Calculated properties

Compound  Symmetry  Case  Theory  Remark  Result
InGaZnO4 (amorphous, quench rate = 270 K/ps)  -  O atom (neighbours Ga at 1.83 Å (which has 4 O), Ga at 1.85 Å (4 O), Zn at 1.98 Å (5 O); 3.2 Å from the defect) at an O vacancy holding one H (charge +1; as H on metal; the missing O was bonded to 2 In and 2 Zn; nearest metals Zn at 2.0 Å, Zn at 2.0 Å, In at 2.1 Å, Zn at 3.2 Å and Ga at 3.3 Å)  r²SCAN  such values missed their lab check; a learned potential made the glass; includes a lasting rearrangement of the glass  ¹⁷O quadrupole coupling constant (C_Q) 4.48 MHz; EFG asymmetry parameter η 0.67
trigonal Ta2N  No. 162  Mo atom occupying a Ta lattice site (Mo_Ta), rich limits from the elemental reference phases or the onset of spontaneous vacancy formation, neglecting secondary compound phases  PBEsol on r2SCAN geometries  not checked against measurements  solution energy of Mo under Ta-rich conditions, relative to bulk Mo 0.97 eV; solution energy of Mo under N-rich conditions, relative to bulk Mo -0.61 eV
c-In2O3  -  Mg atom occupying an In lattice site (Mg_In), charge -1, on the In site with 6 O at 2.18 Å, atom: In with 6 O at 2.14 to 2.23 Å, 3.3 Å from the defect  PBEsol ΔSCF on r2SCAN geometries  such values missed their lab check, which had only other elements  In 3d binding energy shift with respect to the corresponding site in the pristine bulk -0.40 eV; In 3d core-level shift with respect to the site-averaged pristine bulk value -0.39 eV
amorphous SiO2 with 4.1 OH per nm²  -  reaction [C2H2N3]* + Ru(tmm)(CO)3 → [C2H2N3]Ru(tmm)(CO)2* + CO (Ru(tmm)(CO)3 = tricarbonyl(trimethylenemethane)ruthenium) at a full inhibitor layer of 1,2,4-triazole (bound by triazole + OH* → C2H2N3* + H2O; 3.4 per nm²), 1.45 nm² cell  ωB97M-V//r2SCAN+rVV10  not checked against measurements; an unconfirmed saddle; one patch of a glass that a learned potential made; the slab has a lower form  saddle-point energy relative to the isolated reactants 1.17 eV; energy barrier with respect to the adsorbed state 1.81 eV
aqueous In-Sb scission with HCl as the etching species (In(OH)2(H2O)-SbH2 cluster for InSb)  -  microsolvated by 3 additional H2O, c(preassociated etchant) = 1 mol/L, entering ligand first adds to the metal center  ωB97M-V/SMD//B3LYP-D4  this method missed its lab check; the change with temperature is unreliable; the metal has fewer neighbors than in many solids, so may react far more easily than its film; the metal may hold too few waters; ωB97M-V's barriers on metals are below measured ones  ΔG‡ at 80 °C (maximum rise in G from the reactants or any prior minimum) 134.9 kJ mol⁻¹; log10 of the reaction rate per bond in 1/s from the Eyring equation at 80 °C with the preassociated etchant complex at 1 M -7.1
TiF3 on Al-terminated gamma-TiAl(110)  -  -  rev-vdW-DF2  -  d_min(Ti_ads-Ti_surf) 2.58 Å; nearest-neighbour Ti_ads–Al_surf distance 2.77 Å; nearest-neighbour F_ads–Al_surf distance 1.86 Å; longest Ti-F bond length in the adsorbate 2.02 Å
bcc-Mo(110)/C49-ZrSi2(001) heterointerface  -  bottom layer named first, 12:3 surface-cell coincidence, residual strain ≤ 1.9%, close-packed rows at 17° to those of the preceding crystal  r²SCAN  an idealized interface  Mo–ZrSi2 interlayer spacing (Mo bottom, ZrSi2 top) 2.17 Å; smallest Mo–Si spacing between the lower Mo and the upper ZrSi2 2.47 Å; smallest Mo–Zr spacing between the lower Mo and the upper ZrSi2 2.76 Å
3-layer stack of BN in Ab Bc Ca stacking  -  stacking notation starts at the bottom, capitals mark anions  HSE06 on r2SCAN+rVV10 geometries  not checked against measurements  valence-band maximum (VBM) at K vs. vacuum above the slab -6.398 eV; fraction of the VBM state localized on layer 1 from the bottom 100 %; fraction of the VBM state localized on layer 2 from the bottom 0.00 %; fraction of the VBM state localized on layer 3 from the bottom 0.00 %; M-valley conduction band edge Ec relative to the vacuum level on the upper side -0.810 eV; CBM weight on layer 1 from the bottom 16 %
isolated neutral Hf–Au atom pair  -  state: lowest found, energy reference: free atoms  scalar-relativistic Hartree-Fock  not checked against measurements; lacks spin-orbit coupling, which matters here  interaction energy at a separation of 1.8 Å 8.623 eV; interaction energy at a separation of 2 Å 2.986 eV; interaction energy at a separation of 2.2 Å 0.358 eV
Cu3Au-type SnPd3  -  r2SCAN-optimized geometry  GGA-PBEsol  -  ballistic conductance per unit area across the (001) plane 0.121 ×10¹⁵ S/m²; ballistic conductance per unit area across the (110) plane 0.132 ×10¹⁵ S/m²; ballistic conductance per unit area across the (111) plane 0.130 ×10¹⁵ S/m²
gas-phase reaction WF6 + SiH(OSiH3)3 → WHF5 + SiF(OSiH3)3  -  second reactant: a molecular model of a hydride; surface modeled: silica  ωB97M-V//ωB97X-D3(BJ)  -  κ_Eck at 100 °C for the highest-lying TS 1; κ_Eck at 200 °C for the highest-lying TS 1; κ_Eck at 300 °C for the highest-lying TS 1; κ_Eck at 400 °C for the highest-lying TS 1
uncovered (111) face of CoSi2 with a terminal silicon–cobalt–silicon trilayer  -  C atom (bonded to 3 F, and to Si of the surface) of intact adsorbed CF3, surface coverage 0.91 nm⁻²  r2SCAN ΔSCF on r2SCAN+rVV10 geometries  its lab check passed, but had no case like this; at best metastable, as a reacted form is lower  binding energy of the C 1s photoemission line (zero at the Fermi level, calibrated using one measured line) 289.74 eV
reaction Al(N(CH3)2)(CH3)* → Al(N(CH3)2)* + CH3* on Mo(110)  -  -  optB88-vdW//rev-vdW-DF2  the same calculation in rev-vdW-DF2 missed its lab check  ETS − EIS, with the adsorbed reactant as initial state 0.59 eV
Sn-O bond breaking by F⁻(aq) in SnO2 modeled as a Sn(OH)3-OSn(OH)3 cluster  -  1 M etchant, 3 extra explicit solvent waters, competing path to the lowest found, bond from metal to incoming group forms first  r2SCAN-D4/SMD//B3LYP-D4  this method missed its lab check; the metal has fewer neighbors than in many solids, so may react far more easily than its film; the metal may hold too few waters; ωB97M-V's barriers on metals are below measured ones; forms with a further bridge, which can be much lower, were left out  ΔG‡ at 25 °C (maximum rise in G from the reactants or any prior minimum) 48.0 kJ mol⁻¹
tetragonal (P42/nmc) Hf0.5Zr0.5O2 with Ge on 6.25% of the cation sites  -  clamped to the polar phase's (111) plane at +3% biaxial strain, in its own lowest orientation, one quasi-random Hf15Zr15Ge2O64 cell  r2SCAN+rVV10  the tetragonal cell is distorted, and is tetragonal only on average  effective coordination number of Ge 4.0; average bond length lav of Ge 1.795 Å; effective coordination number of Hf 6.2; average bond length lav of Hf 2.119 Å; effective coordination number of Zr 6.5; average bond length lav of Zr 2.150 Å
wurtzite AlN  No. 186  C-H pair (C_N–H_i), charge -1, spin 1/2, about Cs symmetry, nucleus: Al with 3 N at 1.90 to 1.91 Å and 1 C at 1.91 Å, 2.31 Å from the atom with the most spin, mean of 2 alike  PBEsol on HSE06 geometries  this charge is never the stable one  e²qQ/h of ²⁷Al -7.76 MHz; Voronoi spin population of the atom 0.011 electrons
the Σ83 (735)[11-2] symmetric tilt grain boundary in bcc W  -  -  GGA-PBEsol  not checked against measurements  work of separation per unit area 5.21 J/m²
rhombohedral Al4Zr2C5  No. 166  r2SCAN-optimized geometry  r2SCAN+SOC + Boltzmann transport with a constant mean free path  the same calculation in r2SCAN missed its lab check; so anisotropic that a polycrystal's value can lie far from the mean  single-band carrier concentration at 295 K from the absolute value of the mean RH 0.656 ×10²² cm⁻³; Hall mobility μH at 295 K per nanometer of mean free path 2.38 cm2/V·s
monoclinic HfO2  No. 14  Mg-N pair (Mg_Hf–N_O), charge +2, spin 1/2, on the O site with 3 Hf at a mean 2.08 Å, about C1 symmetry, nucleus: Mg with 4 O at 1.93 to 2.02 Å and 1 N at 2.03 Å, part of the defect, 2.03 Å from the atom with the most spin  r2SCAN on HSE06 geometries  -  e²qQ/h for ²⁵Mg 13.6 MHz; Voronoi spin population of the atom 0.023 electrons
wurtzite GaN  -  Mo atom occupying a Ga lattice site (Mo_Ga), isotropic average, defect density 1e20 cm-3, +1 charge state, 2 unpaired spins, electron-phonon scattering not included  PBEsol (partly with r2SCAN force constants) + T-matrix and Boltzmann transport  the same calculation in r2SCAN missed its lab check on dopants that give free carriers; leaves out scattering by the defect's spin or reorientation; from a small supercell, whose images affect the defect strongly  lattice thermal conductivity κL at 300 K in the mass-only approximation for defect scattering 190 W/(m·K)
isolated neutral In–Lu atom pair  -  lowest-energy electronic solution found, classical scattering integral over the repulsive part of the pair potential, energy as ECM  scalar-relativistic r2SCAN  not checked against measurements  transport cross section at 100 eV 5.40 Å²; transport cross section at 300 eV 3.43 Å²; transport cross section at 1000 eV 1.98 Å²; transport cross section at 3000 eV 1.12 Å²
the reactant complex of the gas-phase insertion SiH2I2 + SiH2 → SiH3SiHI2  -  singlet  PBE0-D3(BJ)//ωB97X-D3(BJ)  not checked against measurements  enthalpy at 298 K with respect to the infinitely separated reactants -70.6 kJ mol⁻¹
cubic AlNi  No. 221  bound Br–vacancy pair, with the vacancy on the Ni site,, Br with 8 Al and 6 Ni neighbors  r²SCAN  not checked against measurements; the small cell strains the interstitial, raising its energy  interstitial Br–vacancy binding energy without zero-point correction (positive = attractive) 3.91 eV; E_bind(Br_i–vacancy) incl. ZPE (attraction positive) 3.93 eV
the reaction CHNH* → HCN* + H* on Cu(111)  -  -  harmonic transition-state theory on r2SCAN+rVV10//rev-vdW-DF2  the same calculation in rev-vdW-DF2 missed its lab check on barriers  log10 kf(200 °C) in s⁻¹ 0.5; log10 kf(300 °C) in s⁻¹ 2.9; log10 kf(400 °C) in s⁻¹ 4.5; 300 °C reverse rate constant per site at unit coverages, log10(k/s⁻¹) 3.5